{"compound": "interstitial C at the Σ5 (310)[001] symmetric tilt grain boundary in CsCl-type NiAl", "system": "1.29 solute atoms per nm²", "method": "LAK + Landauer transport", "remark": "the same calculation in r2SCAN missed its lab check on pure metals' clean boundaries", "specific resistance added to the clean boundary's [fΩ m²]": 0.147, "specific resistance [fΩ m²]": 0.742, "mean electron reflection probability [%]": 42.5, "Landauer conductance per area [×10¹⁵ S/m²]": 0.5734}
{"compound": "Cl at the Σ9 (221)[1-10] symmetric tilt grain boundary in bcc Mo", "system": "substituting for Mo, 3.36 solute atoms per nm²", "method": "r²SCAN + Landauer transport", "remark": "this method missed its lab check on pure metals' clean boundaries; may not be converged", "specific resistance added to the clean boundary's [fΩ m²]": 0.478, "specific resistance [fΩ m²]": 1.37, "mean electron reflection probability [%]": 62.1, "Landauer conductance per area [×10¹⁵ S/m²]": 0.4531}
{"compound": "Si at the Σ11 (113)[1-10] symmetric tilt grain boundary in fcc Ir", "system": "replacing Ir, 1.17 solute atoms per nm²", "method": "PBEsol+SOC + Landauer transport", "remark": "the same calculation in r2SCAN missed its lab check on pure metals' clean boundaries; may not be converged", "specific resistance added to the clean boundary's [fΩ m²]": 0.072, "specific resistance [fΩ m²]": 0.400, "mean electron reflection probability [%]": 43.7, "Landauer conductance per area [×10¹⁵ S/m²]": 1.092}
{"compound": "Zn substituting for Al at the Σ3 (112)[1-10] symmetric tilt grain boundary in CsCl-type RuAl", "system": "1.15 solute atoms per nm²", "method": "LAK + Landauer transport", "remark": "the same calculation in r2SCAN missed its lab check on pure metals' clean boundaries; may not be converged", "specific resistance added to the clean boundary's [fΩ m²]": 0.025, "specific resistance [fΩ m²]": 0.722, "mean electron reflection probability [%]": 49.6, "Landauer conductance per area [×10¹⁵ S/m²]": 0.6870}